Computed values

With r2SCAN+rVV10, we obtain for Cs2AuTaS4 (Fddd, No. 70) an E_above_hull of 19 meV/atom, an E_coh per atom of 4.45 eV atom⁻¹, a density ρ of 5.12 g cm⁻³ and a formation energy E_f calculated with spin–orbit coupling (SOC) of -1.196 eV atom⁻¹.
With r2SCAN+rVV10, we obtain for the 121Sb Mössbauer effect in La5Sb4S (I4/m, No. 87) an antimony isomer shift referenced to InSb of 1.07 mm/s, an antimony nuclear quadrupole coupling e²Qq of 0.20 mm/s, a zz component of the Sb electric-field-gradient tensor in its principal axis system of -0.46 ×10²¹ V/m² and an electric field gradient asymmetry η at the antimony nucleus of 0.05.
Calculations on CuNb3O8 (P21/c, No. 14) with r2SCAN meta-GGA yield an electron mass 7° off the a-axis of 3.4 m₀, an electron m* at 7° relative to the a–b plane normal of 4.6 m₀ and an electron effective mass along the b axis of 15 m₀.
Calculations on BaV2O6 (barium metavanadate) (C2/m, No. 12) with r2SCAN meta-GGA (remark: elastically unstable) yield a density ρ of 3.68 g cm⁻³.
Calculations on Ba8W3Re2O24 (R-3m) with r2SCAN meta-GGA yield a density of states at the Fermi energy including spin-orbit interaction of 0.32 per eV per atom.
With r2SCAN meta-GGA, we obtain for ScPtCuAl (F-43m, No. 216) (remark: metallic, and in good metals electrons carry most of the heat) a ratio of bulk to shear moduli (K/G) of 3.51, a longitudinal sound velocity of 4.73 km s⁻¹, a sound velocity v_T (shear mode) of 2.15 km s⁻¹, an average acoustic velocity of 2.42 km s⁻¹, a Debye temperature T_D of 290 K and a minimal lattice thermal conductivity (k_min) of 0.81 W/mK.
With r2SCAN+rVV10, we obtain for La3ZnO (Imma, No. 74) a modulus of the oxygen nuclear quadrupole coupling e²Qq/h of 0.335 MHz and a max. NQR freq. (O) of 0.097 MHz.
Calculations on BaSr2Pd9 (R-3m, No. 166) with r2SCAN meta-GGA yield a zz component of the Ba electric-field-gradient tensor in its principal axis system of 10.5 ×10²¹ V/m², an electric field gradient asymmetry η at the barium nucleus of 0.00, a modulus of the barium nuclear quadrupole coupling e²Qq/h of 60.2 MHz, a max. NQR freq. (Ba) of 30.1 MHz, a zz component of the Sr electric-field-gradient tensor in its principal axis system of 1.38 ×10²¹ V/m² and an electric field gradient asymmetry η at the strontium nucleus of 0.00.